{"formula": "Ga4NP2Sb", "sg": "R3m", "case": "on the lattice of Ga4NP2As", "xc": "HSE", "calculated E_g [eV]": 0.00}
{"formula": "brownmillerite Ba2In2O5", "xc": "r²SCAN", "formation enthalpy [eV/atom]": -2.32}
{"formula": "MoWO6", "sg": "Pma2", "xc": "GGA-PBEsol", "remark": "doubtful", "harmonic average of the effective mass of holes over crystal directions [m_0]": 1.576}
{"formula": "ScInN2", "sg": "Pmm2", "xc": "r²SCAN", "remark": "without LO-TO splitting", "ω_max(Γ) [cm⁻¹]": 619}
{"formula": "Pb2GeSi7", "sg": "R3m", "case": "on the lattice of Sn2GeSi7", "xc": "r2SCAN+SOC", "density of states within about 0.2 eV of the Fermi energy [states/eV per atom]": 0.092}
{"formula": "MnIn", "sg": "P4/mmm", "xc": "r²SCAN", "remark": "doubtful", "atomic volume [Å³ per atom]": 18.6}
{"formula": "VCoSi", "sg": "F-43m", "case": "+2.4% biaxial strain in the (001) plane", "xc": "r²SCAN", "lowest Γ-point phonon frequency excluding acoustic modes (imaginary reported as negative) [cm⁻¹]": 281.1, "average κ_L at 300 K [W m-1 K-1]": 48.82, "κ_ph(300 K) perpendicular to the c axis [W m-1 K-1]": 46.35, "lattice thermal conductivity κ_L along c at 300 K [W m-1 K-1]": 53.77, "average lattice thermal conductivity of the isotopically pure crystal at 300 K [W m-1 K-1]": 49.62}
{"formula": "hexagonal diamond Si", "sg": "P63/mmc", "case": "+2% biaxial strain in the (11-20) plane", "xc": "r²SCAN", "energy relative to the unstrained structure [meV atom⁻¹]": 11.17, "mean in-plane stress (negative in compression) [GPa]": 4.320}